Simulation summary

In-Ga-Bi compound InGaBi2 [C2/m], (110)-oriented surface, 12.8 Å thick film by DFT-PBEsol → surface energy 0.5 J m⁻²
SrGeN2 [P21/c], (001)-oriented surface, 7.9 Å thick film by DFT-PBEsol → surface energy 1.2 J m⁻²